The Cd–Zn complex (Cd(Ga)–Zn(Ga)) in zinc-blende gallium(III) phosphide (charge -1, spin 1/2, about Cs symmetry, nucleus: P with 4 Ga at 2.36 to 2.37 Å, 7.55 Å from the atom with the most spin) was studied in hybrid DFT (HSE06) (remark: the isotropic part lacks core polarization), where its isotropic ³¹P hyperfine coupling constant equals 12.5 MHz and its b(³¹P) (A∥ = a + 2b) equals 11.1 MHz.